Calculated properties

Formula; System; Functional; Remark; Shortest interatomic distance from Tl [angstrom]
Tl dissolved interstitially in a-SiCN:H with 39% H; defect charge 0, energetically preferred site of each cell, arithmetic mean over cells; r²SCAN; "this method missed its lab check; the glass is a bond-switching model"; 2.59
an extra Tl atom in amorphous Si3N4; charge +2, mean over cells' lowest sites; r²SCAN; "this method missed its lab check; a learned potential made the glass; charge or spin leaves the guest in some cells; the guest binds to a flaw of the glass in some cells"; 2.34